Simulation summary

Task: estimate the DFT-PBEsol result for manganese tetraboride (MnB4) (space group Immm) (spins parallel).
Answer: total magnetic moment per atom 0.11 Bohr magnetons per atom

Task: estimate the OFR2 result for Hf1 Mg1 Rh4 Zn2 (space group I4mm) (remark: doubtful: it includes the strain energy of another functional's geometry).
Answer: E_f -0.66 eV per atom